{"formula": "tetragonal Ag2Zn9Ga", "sg": "P4/mmm", "xc": "r²SCAN", "remark": "elastically unstable", "mass per unit volume [g/cm3]": 8.09}
{"formula": "triclinic C13H10Br2FNO", "sg": "P-1", "xc": "HSE", "theoretical band gap Eg [eV]": 3.24}
{"formula": "monoclinic Sr2H3B5O11", "sg": "C2", "xc": "r2SCAN + SOC", "spin splitting of the valence band [meV]": 6, "SOC-induced conduction-band spin splitting [meV]": 0.00}
{"formula": "rhombohedral CoIn2GeO6", "sg": "R3", "xc": "r2SCAN+U", "bulk modulus K [GPa]": 172}